DFT results

Crystal	Space group	System	Theory	Remark	¹⁷⁷Hf isotropic hyperfine parameter a_iso [MHz]	¹⁷⁷Hf dipolar HFC A_dip (A∥ = A_iso + 2A_dip) [MHz]
monoclinic HfO2	P2_1/c, no. 14	Mg_Hf–V_O center, charge +1, spin 1/2, on the O site with 3 Hf at a mean 2.08 Å, about C1 symmetry, nucleus: Hf with 7 O at 2.04 to 2.26 Å, 4.62 Å from the atom with the most spin	DD-PBE0 on HSE06 geometries	this charge is never the stable one; the isotropic part lacks core polarization	2.93	1.01